Simulation summary

gaseous SiMe3(OPh), name: trimethyl(phenoxy)silane
functional: r2SCAN-D4//ωB97X-D3(BJ)
remark: not checked against measurements
VIE: 8.32 eV
first adiabatic ionization energy: 7.71 eV

gaseous V(NEtMe)3, name: tris(ethylmethylamido)vanadium
functional: r2SCAN-D4//ωB97X-D3(BJ)
remark: not checked against measurements
VIE: 6.08 eV
AIE (cation rearranges): 5.38 eV
adiabatic electron affinity (AEA): 0.47 eV
first VDE of the corresponding monoanion: 1.05 eV

gaseous RhOI2, name: diiodooxorhodium
functional: B2GP-PLYP-D3(BJ)//ωB97X-D3(BJ)
remark: not checked against measurements
VIE: 8.99 eV
AIE (cation rearranges): 9.85 eV
adiabatic electron affinity (AEA): 3.23 eV

gaseous CoFCl2, name: dichlorofluorocobalt
functional: PBE0-D3(BJ)//ωB97X-D3(BJ)
remark: not checked against measurements
VIE: 11.51 eV
AIE (cation rearranges): 10.95 eV
electron affinity at the fixed neutral geometry: 3.77 eV
adiabatic electron affinity (AEA): 4.12 eV